Computed values

We ran DFT-HSE06 on a tin vacancy defect (Vac_{Sn}) in tetragonal rutile SnO2 (charge -1, spin 1/2, about C1 symmetry, nucleus: O with 1 O at 1.31 Å and 1 Sn at 2.39 Å, part of the defect and with the most spin) (remark: the state is in doubt) and found that its isotropic hyperfine parameter a for ¹⁷O is -58.1 MHz, its oxygen-17 anisotropic hyperfine constant b, defined by A∥ = a + 2b is -105 MHz, its ¹⁷O quadrupolar coupling constant CQ is 16.5 MHz, its quadrupolar asymmetry parameter ηQ is 0.74, its atomic spin population (Voronoi partitioning) is 0.606 electrons and its site-projected net spin of s character (PAW sphere) is 0.011 electrons. When the Ag-C pair (Ag on Cu's site and interstitial C) in Cu (space group Fm-3m) (108-site supercell, 2.16 Å apart, sharing 4 host neighbours, C beside 5 Cu) is calculated with DFT-r2SCAN, the change in total relaxation volume on association of the two defects is 0.5 Å³, the largest displacement among the host lattice atoms is 0.28 Å, the Ag Bader charge is -0.04 e, the shortest silver-copper distance is 2.54 Å, the Ag off-site displacement is 0.16 Å and the C Bader charge is -0.88 e.